crystal, symmetry, case, method, remark, result
PbS₂SeSn₂, No. 36, "(1 1 0) surface plane, 11.3 Å slab", HSE06, -, mean nearest-neighbour (NN) spacing 2.639 Å; smallest interatomic separation 2.557 Å
Zr4AgZn, P4/mmm, "(110) surface, 6.9 Å film", HISS+SOC, doubtful: it includes the strain energy of another functional's geometry, specific surface energy 1.93 J/m2
BaIn₂Ir₄Sn₄, No. 121, "Pb-on-Sn substitution, 1/12 substitution", HSE06, doubtful: it includes the strain energy of another functional's geometry, energy of substitution 0.76 eV
aluminum monoxycarbide (Al₂CO), No. 122, "(1 1 0) surface plane, 4.7 Å slab", HSE06, -, specific surface energy 2.11 J/m2